Calculated properties

According to r2SCAN on HSE06 geometries, Hf on Al's site next to interstitial H in wurtzite AlN (space group P63mc) (charge +1, spin 1/2, about Cs symmetry, nucleus: Al with 4 N at 1.88 to 1.90 Å, 3.63 Å from the atom with the most spin) (remark: this charge is never the stable one; the sign means little, as η is near 1) has a quadrupole coupling eQVzz/h of ²⁷Al of 1.67 MHz. According to DD-PBE0 on HSE06 geometries, the V(Al)-Hf(Al) associate in corundum (Al2O3) (charge 0, spin 1, about C1 symmetry, nucleus: Al with 6 O at 1.82 to 1.98 Å, 1.93 Å from the atom with the most spin, mean of 2 alike) has a quadrupole coupling eQVzz/h of ²⁷Al of 3.26 MHz and a net spin on the atom (in its Voronoi cell) of -0.007 electrons. At the PBEsol on HSE06 geometries level, Al on Zr's site next to Ta on Zr's site in monoclinic ZrO2 (space group P21/c) (charge +1, spin 1/2, about C1 symmetry, nucleus: Al with 6 O at 1.85 to 2.07 Å, part of the defect, 2.07 Å from the atom with the most spin) (remark: a lower, rearranged state exists; the sign means little, as η is near 1) shows a quadrupole coupling eQVzz/h of ²⁷Al of -5.18 MHz. At the DD-PBE0 on HSE06 geometries level, Al on La's site next to a vacancy of O in hexagonal La2O3 (space group P-3m1) (charge -2, spin 1, on the O site with 4 La at a mean 2.39 Å, about C1 symmetry, nucleus: Al with 3 O at 1.83 to 1.86 Å, part of the defect, 3.91 Å from the atom with the most spin) (remark: the ground state is unsure; probably depends on the cell's size) shows a quadrupole coupling eQVzz/h of ²⁷Al of 8.52 MHz and a net spin on the atom (in its Voronoi cell) of 0.006 electrons. According to HSE06 hybrid DFT, the Ta(Hf)-Al(Zr) associate in ZrHfO4 (space group Pc, #7) (polar orthorhombic phase, Hf and Zr in alternate (001) planes, charge -1, spin 1/2, about C1 symmetry, nucleus: Al with 5 O at 1.82 to 2.06 Å, part of the defect, 3.86 Å from the atom with the most spin) has a quadrupole coupling eQVzz/h of ²⁷Al of 6.89 MHz, a field-gradient asymmetry η of 0.70 and a net spin on the atom (in its Voronoi cell) of 0.000 electrons. According to PBEsol on HSE06 geometries, the V(O)-Al(Si) associate in HfSiO4 (space group I41/amd, #141) (charge 0, spin 1/2, about Cs symmetry, nucleus: Al with 3 O at 1.72 Å, part of the defect and with the most spin) has a quadrupole coupling eQVzz/h of ²⁷Al of 13.3 MHz and a net spin on the atom (in its Voronoi cell) of 0.388 electrons.